Simulation summary

We ran PBEsol on PbGe in F-43m and found that its K$_0$ is 41 GPa.